DFT results

cleavage of the Si–O bond in Si(CH3)(OH)2-OSiH3, a molecular model of low-k organosilicate glass, by aqueous HF, 4 added explicit waters, c(etchant) = 1 mol/L, along the associative path; r²SCAN-D4/SMD//B3LYP-D4 (remark: this method missed its lab check; the change with temperature is unreliable); lg(k/s⁻¹) per bond from Eyring theory at 80 °C and c(etchant) = 1 mol/L: 2.4